First-principles data

Rb2SiAsP [Ima2, orthorhombic] | PBEsol+D3 | hole mass (harmonic mean over directions): 0.792 m_e
LaMn2Sn2 [I4/mmm, tetragonal] | r2SCAN (remark: not the ground state) | magnetic moment: 1.61 μB/atom